Task: estimate the r²SCAN+rVV10 with HSE06 band edges result for monoclinic TiS₃ (10-1) grown on cubic Ge (111), coincidence cell 4.
Answer: VBM of TiS₃ relative to Ge -0.469 eV and CBM of TiS₃ relative to Ge -0.0537 eV

Task: estimate the r²SCAN+rVV10 with HSE06 band edges result for I-42d CdSnAs2(110) on F-43m InP(110).
Answer: VBM of CdSnAs₂ relative to InP 0.522 eV and CBM of CdSnAs₂ relative to InP -0.668 eV